Simulation summary

At the r2SCAN-D4//ωB97X-D3(BJ) level, the gas-phase ion-pair formation e⁻ + SiH3(OSiMe3) → SiH3⁻ + OSiMe3⁺ (rearranged) + e⁻ (remark: not checked against measurements) shows a thermodynamic threshold energy at 0 K of 10.03 eV.
At the RPBE-D3//r2SCAN+rVV10 level, MeSO3H adsorbed on bare α-MoO3(010) (molecular adsorption, coverage 0.77 nm⁻²) (remark: not checked against measurements) shows an adsorbate binding energy E_b (more negative = stronger binding) of -0.44 eV.